Task: estimate the DFT (PBEsol) result for the MgAgCl3 (11-20) surface in R-3, no. 148 (6.5 Å film).
Answer: surface energy 0.21 J/m2

Q: What does HISS+SOC give for the Au2ZnAl2 (010) surface in Pmmn, no. 59 (4.3 Å film) (remark: doubtful: it includes the strain energy of another functional's geometry)?
A: The surface energy is 1.00 J/m2.

Task: estimate the PET-OMat-S (machine-learned potential) result for the FePt4 (100) surface in I4/m, no. 87 (9.2 Å film).
Answer: surface energy 2.46 J/m2

Task: estimate the SOGGA result for the Ti6MoCu (100) surface in I4/mmm, no. 139 (4.3 Å film) (remark: doubtful: it includes the strain energy of another functional's geometry).
Answer: surface energy 2.02 J/m2